compound; symmetry; method; lowest zone-center optical phonon frequency (negative if imaginary) [cm^-1]
Nb2WZn; P4/mmm; DFT-HSE06; 145.3